Calculated properties

r2SCAN+rVV10 run on α-cristobalite SiO₂(101) with 4.9 OCH₃ per 100 Å², etch step (*O)3Si(OCH3) + HF(g) + HF(g) → (*O)2SiF(OCH3) + *OH + HF(g) (HF breaking the Si-O back bond, with a second HF as the proton's relay), 1.63 nm² supercell finished: ZPE correction to the activation energy from the adsorbed state = -0.05 eV, vibrational zero-point correction to the saddle-point energy relative to the infinitely separated reactants = 0.11 eV, zero-point energy correction to the co-adsorption energy of the two reactant molecules = 0.15 eV, vibrational zero-point energy of the separated products relative to that of the separated reactants = 0.09 eV